When ZrO2 (P42/nmc) is measured, the band gap is 5.8 eV (tetragonal). t-ZrO2 was studied in HSE06@PBE, where its computed bandgap energy equals 6.11 eV.